Computed values

Hf6Zr2C (space group I4/mmm) by r²SCAN → crystallographic density D_x 11.22 g/cm³, E_hull (compound itself excluded from the hull) 113 meV per atom, cohesive energy (E_coh) 6.51 eV per atom, electronic DOS g(E_F) 1.13 per eV per atom
MgBeS2 (space group Pna21, no. 33) by r2SCANh → magnetization M 0.00 μB per atom
NiAu4S3 (space group Pm, no. 6) by r2SCAN+rVV10 (remark: the magnetic order is undecided) → magnetization M 0.01 μB per atom
InGeSbO6 (space group P312, no. 149) by derived from AFQMC on cohesion (with the RPA's size correction) → correlation contribution to E_coh 2.21 eV per atom